{"formula": "ScClI + Cl channel of gas-phase ScCl₂I dissociation", "xc": "ωB97M-V//ωB97X-D3(BJ)", "remark": "not checked against measurements; unsure, as CCSD(T) disagrees", "bond strength (BDE, 0 K) [eV]": 4.98}